DFT results

When CaGa (#63) is calculated with r2SCAN, the colour CIELAB (L*) is 79, the colour CIELAB (a*) is 5, the colour CIELAB (b*) is 4 and the colour CIELAB (C*) is 6.
We ran HSE06 on RaV$_2$F$_6$ (#162) and found that its calculated least direct gap is 3.09 eV and its calculated band gap with spin-orbit coupling is 3.06 eV.
When CaMgNp$_2$O$_8$ (#65) is calculated with r²SCAN+U, the energy above hull is 27 meV/atom and the density is 6.87 g/cm³.
When TlPH$_2$Se$_2$ (#12) is calculated with r²SCAN+rVV10, the field gradient Vzz (Tl) is 9.32 ×10²¹ V/m², the field gradient's asymmetry (Tl) is 0.51, the field gradient Vzz (P) is 2.00 ×10²¹ V/m², the field gradient's asymmetry (P) is 0.44, the field gradient Vzz (H) is 1.61 ×10²¹ V/m² and the field gradient's asymmetry (H) is 0.04.
When SrCaRu2Ge2 (P4mm) is calculated with r2SCAN, the plasma frequency is 1.74 eV, the rms Fermi velocity is 2.97 ×10⁵ m/s, the resistivity times mean free path is 50.7 ×10⁻¹⁶ Ω m², the lowest plasma frequency is 0.87 eV, the highest plasma frequency is 2.05 eV and the resistivity times mean free path along best axis is 38.1 ×10⁻¹⁶ Ω m².
We ran r2SCAN on LuZrGe4 (Amm2) and found that its width of hyperbolic range is 0.00 eV and its mean interband ε2 from 800 to 2500 nm is 37.
We ran r2SCAN on Ba$_3$Ni$_4$As$_4$ (#47) and found that its states at the Fermi level is 0.47 per eV per atom.
We ran r2SCAN on LaZn$_3$P$_3$ (#62) and found that its mean Bader basin volume (La) is 21.4 Å³, its mean Bader basin volume (Zn) is 13.7 Å³ and its mean Bader basin volume (P) is 24.8 Å³.
When AcHS (P63/mmc) is calculated with r2SCAN, the volume is 20 Å³ per atom.
We ran r2SCAN on RhPtSn4 (P4/mmm) and found that its electrons per atom (filled shells, Sn 5p) is 2.5 and its band centre from the Fermi level (filled shells, Sn 5p) is -3.86 eV.
When NbCo$_8$ (#139) is calculated with r2SCAN, the wavelength (dip in reflectance) is 520 nm and the reflectance (dip in reflectance) is 59 %.
We ran r²SCAN+U on YNi$_3$Co$_4$O$_{12}$ (#204) and found that its field gradient Vzz (Y) is 0.095 ×10²¹ V/m², its field gradient's asymmetry (Y) is 0.63, its field gradient Vzz (Ni) is 14.0 ×10²¹ V/m², its field gradient's asymmetry (Ni) is 0.14, its quadrupole coupling size (Ni) is 54.9 MHz and its highest NQR line (Ni) is 27.5 MHz.